First-principles data

substitutional H on an O site in amorphous indium gallium oxide (In/Ga = 1/5), site average; r2SCAN + transition-state theory (remark: a learned potential made the glass; not checked against measurements); log10 hopping rate [s⁻¹], metal-bound H to OH, lowest-Ea hop, charge state +1, 100 °C: -2.6; log10 hopping rate [s⁻¹], metal-bound H to OH, lowest-Ea hop, charge state +1, 250 °C: 1.9; log10 hopping rate [s⁻¹], metal-bound H to OH, lowest-Ea hop, charge state +1, 400 °C: 4.4
a-InGaO (In:Ga = 1:2), Ga atom (neighbours O at 1.83, 1.84 and 1.90 Å; H at 1.79 Å; nearest metal Ga at 2.97 Å; 1.79 Å from the defect) with the most spin in its sphere at an O vacancy holding two H (charge +1; as H2; the missing O was bonded to 4 Ga; nearest metals Ga at 1.9 Å, Ga at 2.2 Å, Ga at 2.3 Å, Ga at 2.3 Å and Ga at 3.3 Å); LAK on r2SCAN geometries (remark: not checked against measurements; a learned potential made the glass; the isotropic part lacks core polarization; this form is never the stable one in HSE06); isotropic component of the ⁶⁹Ga hyperfine coupling tensor: 1824 MHz; ⁶⁹Ga principal hyperfine coupling (smallest in magnitude): 1753 MHz; principal ⁶⁹Ga HFCC (middle in magnitude): 1756 MHz; principal ⁶⁹Ga hyperfine coupling constant of largest magnitude: 1962 MHz
gas-phase reaction Fe(CO)4(NH3) → Fe(CO)4 + NH3; ωB97M(2)//PBE0-D3(BJ) (remark: this method missed its lab check; far from the other functionals; a ground state's spin is unsure); bond dissociation energy at 298 K (as an enthalpy): 177.3 kJ/mol
4H-silicon carbide, substitutional cobalt on the silicon site, 4H polytype, charge -2, spin 3/2, on the hexagonal site of Si, about C3v symmetry, nucleus: C with 3 Si at 1.82 Å and 1 Co at 2.03 Å, 2.03 Å from the atom with the most spin; PBEsol on HSE06 geometries; ¹³C Fermi contact term a: 3.34 MHz; axial component b of the carbon-13 hyperfine tensor (A∥ = a + 2b): 2.64 MHz; atomic spin population (Voronoi partitioning): 0.094 electrons
near-surface O out-diffusion in Pt(111), absorbed O (up to 2.15 Å deep) to adsorbed, each in its lowest-energy site, 2.1 atoms/nm²; RPBE + harmonic transition-state theory on rescaled rev-vdW-DF2 geometries and vibrations; log₁₀(k/s⁻¹) at 200 °C: 5.5; log₁₀(k/s⁻¹) at 300 °C: 6.9; log₁₀(k/s⁻¹) at 400 °C: 7.8
La/Ta co-substituted Pca2₁ ZrO2 (La on 6.25% of cation sites, Ta on 6.25% of cation sites), all stresses relaxed to zero, one SQS model Zr28La2Ta2O64, homogeneous (not domain-wall) switching with polar and spacer layers swapped; HSE06 on r2SCAN+rVV10 geometries; theoretical band-gap energy (at the transition state): 5.39 eV
Al(111) surface carrying 1.2 adsorbed iodine atoms per nm², with no termination before adsorption, in-plane supercell area: 0.83 nm2; r2SCAN+rVV10 (remark: this method missed its lab check on level shifts); φ: 4.42 eV; work-function difference, modified minus unmodified surface: 0.23 eV
hydroxylated monoclinic HfO2(-111) surface (2.3 terminal OH/nm², 2.3 bridging OH/nm²), C atom (bonded to 2 O and C) of intact adsorbed tBuCOOH, adsorbate coverage of 0.76 per nm²; r2SCAN+rVV10 (remark: at best metastable, as a reacted form is lower); min. C-O bond distance: 1.25 angstrom; longest C–O bond: 1.28 angstrom; bond length d(C-C): 1.52 angstrom; vertical distance above the highest heavy atom of the adsorbate-free surface: 1.5 angstrom
bare Ru(0001) surface, reaction aniline → NHPh* + H* (dissociative adsorption), 1.01 nm² simulation cell; RPBE//r2SCAN+rVV10 (remark: r2SCAN+rVV10 missed its lab check on barriers); forward reaction barrier from the adsorbed state: 0.90 eV; transition state energy with respect to the isolated reactants: 0.02 eV; reverse activation barrier Ea(rev): 0.60 eV
gas-phase reaction HCl + Si(O)(OSiH3)2 → SiCl(OH)(OSiH3)2, second reactant: a molecular model of a silanone, which is an Si=O; surface modeled: silica; PW6B95-D3(BJ)//ωB97X-D3(BJ) (remark: not checked against measurements); ΔH_rxn at 298 K: -281.2 kJ/mol
α-cristobalite SiO2(101) with 4.9 single silanols per nm², reaction O-H* + TiI4 → O-TiI3* + HI (first ligand exchange), 1.63 nm² cell; r2SCAN+rVV10; final-state Ti–O bond length (new bond): 1.77 angstrom
Si(100)-(2×1) with coadsorbed OH and H (one pair per dimer, all OH along one edge of the dimer row), band of the Si-O stretch of O bonded to Hf and Si (mixed with the Hf-O stretch of O bonded to Hf and Si; one mode per cell) at the reacting site after the step O-H* + Hf(NEtMe)4 → O-Hf(NEtMe)3* + HNEtMe, slab model with a cell area of 1.2 nm²; rev-vdW-DF2 (remark: the product may have lower forms); ω_harm: 927 cm^-1
a-InGaZnO4 at a low density of 4.75 g/cm³, In atom (neighbours O at 2.11, 2.13, 2.16 and 2.31 Å; nearest metal Zn at 2.77 Å; 2.84 Å from the defect) with the most spin in its sphere at an O vacancy (charge +1; the missing O was bonded to 2 In, 1 Ga and 1 Zn; nearest metals Ga at 1.9 Å, Zn at 2.4 Å, In at 2.7 Å, In at 2.8 Å and Zn at 3.4 Å); DFT-r2SCAN (remark: a learned potential made the glass; this form is never the stable one in HSE06); local s spin magnetization inside the PAW sphere: 0.087 electrons; p-electron spin moment of the atom within its PAW sphere: 0.066 electrons; d component of the site-projected spin magnetisation (PAW sphere): 0.014 electrons
HF2⁻ attack on cluster-modeled low-k organosilicate (SiF3-CH3) in water with Si-C bond rupture, 1 further explicit water, etchant at 1 mol/L, associative path; PBE0-D3(BJ)/SMD//B3LYP-D4 (remark: this method missed its lab check; B3LYP-D4 and ωB97M-V disagree, so the saddle may be misplaced; with so few waters the separated reactants lie too high, so the etchant seems too reactive); effective activation Gibbs energy at 25 °C (maximum rise above the lowest preceding minimum, reactants included): 131.1 kJ/mol; per-bond log10 TST rate (rate in s⁻¹) for 1 M etchant at T = 25 °C: -10.2
reaction Ni(acac)2* → Ni(acac)* + acac* on Ni/Si-terminated NiSi(111), acac: acetylacetonate; r2SCAN+rVV10//rev-vdW-DF2 (remark: this method puts whole depositions too far uphill; an adsorbed state has a lower form, perhaps behind a barrier); ΔE_rxn (species adsorbed separately): -2.80 eV
gaseous Si(GeH3)Cl3, name: trichloro(germyl)silane; ωB97M-V without VV10//ωB97X-D3(BJ) (remark: not checked against measurements); static isotropic electronic polarizability α_iso: 14.9 Å³